First-principles data

free pair of neutral xenon and hafnium atoms, lowest electronic state found, relative to the separate atoms; scalar-relativistic r²SCAN (remark: not checked against measurements); interaction potential at an internuclear distance of 0.9 Å 474.0 eV; interaction potential at an internuclear distance of 1 Å 307.4 eV; interaction potential at an internuclear distance of 1.1 Å 204.0 eV
thermal ALD of Rh on Rh(111) from Rh(EtCp)(cod), then N2H4, doses: 10 Pa for 2 s then 100 Pa for 10 s, with 5 s purges, cod: 1,5-cyclooctadiene; a mean-field microkinetic model on rev-vdW-DF2 (worse than guessing on published processes) (remark: this model missed its lab check; the model has no sink for the precursor's carbon, so any that stays limits growth; no growth of Rh, with solid C favoured; that may be false, as this functional puts deposition too far uphill); net number of Rh atoms deposited per unit area per cycle at 100 °C 0.00 atoms/nm²; net number of Rh atoms deposited per unit area per cycle at 200 °C 0.00 atoms/nm²; net number of Rh atoms deposited per unit area per cycle at 300 °C 0.00 atoms/nm²
amorphous InGaZnO4, O atom (bonded to 2 In and 1 Zn; 2.97 Å from the defect) at an O vacancy holding one H (charge +1; as H on metal; the missing O was bonded to 2 In, 1 Ga and 1 Zn; nearest metals In at 2.0 Å, Zn at 2.1 Å, Ga at 2.2 Å, In at 2.8 Å and Zn at 3.2 Å); HSE06 on r²SCAN geometries (remark: such values missed their lab check; a learned potential made the glass); C_Q(¹⁷O) 5.78 MHz
Pt [Fm-3m], Te on Pt's site at the intrinsic stacking fault on (111); r²SCAN; net atomic charge of Te from Bader analysis, site nearest the fault plane 0.82 e; shortest interatomic distance from Te at the site adjacent to the fault plane (closest site) 2.821 angstrom; tellurium Bader net charge away from the fault (bulk-like site) 0.85 e; nearest-neighbor distance of Te far from the fault 2.809 angstrom; relaxation volume at a bulk-like site far from the fault plane 6.0 Å^3
antiparallel BL PtS2 in the AbC AcB → AbC BaC sliding transition, at -2% biaxial strain, sites lettered from the bottom, anions in capitals; r²SCAN+rVV10 (remark: not checked against measurements); maximum interlayer shear stress 475 MPa; C11 (2D, monolayer) 100.9 N/m; C12 (2D, monolayer) 31.7 N/m
Mo(110), with half a layer of O in threefold hollows (2×1), Cl atom (bonded to Hf; one of 2 alike) of intact adsorbed HfCl4, coverage 0.89 per nm²; r²SCAN+rVV10 (remark: at best metastable, as a reacted form is lower); Cl-Hf bond distance 2.33 angstrom; z coordinate relative to the highest non-hydrogen atom of the slab without adsorbate 3.2 angstrom
free pair of neutral krypton and bismuth atoms, lowest electronic state found, spin-unrestricted; scalar-relativistic r²SCAN; expectation value of the S² operator with the atoms 0.35 Å apart 3.76; expectation value of the S² operator with the atoms 0.4 Å apart 0.78; expectation value of the S² operator with the atoms 0.45 Å apart 8.76; expectation value of the S² operator with the atoms 0.5 Å apart 8.76; expectation value of the S² operator with the atoms 0.6 Å apart 8.76; expectation value of the S² operator with the atoms 0.7 Å apart 0.78
free pair of neutral tellurium and platinum atoms, lowest electronic state found; scalar-relativistic r²SCAN; highest occupied molecular orbital energy at a separation of 0.4 Å -3.24 eV; highest occupied molecular orbital energy at a separation of 0.45 Å -6.25 eV; highest occupied molecular orbital energy at a separation of 0.5 Å -6.99 eV; highest occupied molecular orbital energy at a separation of 0.6 Å -2.63 eV; highest occupied molecular orbital energy at a separation of 0.7 Å -3.96 eV; highest occupied molecular orbital energy at a separation of 0.8 Å -4.91 eV
polar orthorhombic (Pca21) Hf0.5Zr0.5O2 with Si on 6.25% of the cation sites and uncompensated vacancies on 1.56% of the O sites, stress-free, one quasi-random Hf15Zr15Si2O63 cell; HSE (remark: not checked against measurements; the polar phase is strongly distorted); theoretical band-gap energy (counting any defect levels) 3.72 eV
reactant complex of the gas-phase reaction Hf(N(CH3)2)4 + SiH3NHSiH3 → Hf(N(SiH3)2)(N(CH3)2)3 + HN(CH3)2, singlet; second reactant: a molecular model of an imide bridge; surface modeled: silicon nitride; ωB97X-D3(BJ); H–N distance (bond formed in the reaction) 2.94 angstrom; H–N Mayer BO (bond made in the reaction) 0.00
a-SiO2 slab with 4.1 surface OH per nm², Mo(CO)6 adsorbed, 1.45 nm² cell, gas at 10 Pa; transition-state theory on r²SCAN+rVV10 (remark: not checked against measurements; one patch of a glass that a learned potential made; the slab has a lower form); log₁₀ of the equilibrium fractional surface coverage of the undissociated molecule at 250 °C, reactions excluded -7.2
N replacing O in the W(110) / a-SiO2 / W(110) stack with 1.8 O atoms per nm² in excess, 9.2 Å from the electrode's outer plane at interface 1, in the amorphous SiO2, at a site bonded to 2 Si, 8.8×10¹³ per cm²; LAK (remark: one site in one model; a lone defect's would differ; not checked against measurements); ΔE_f at the gate-electrode Fermi level, N2 and O2 molecules as references 4.43 eV